Au2BaGaMg (#119); PET-OMat-S (machine-learned potential); cell volume per atom: 24.7 Å³/atom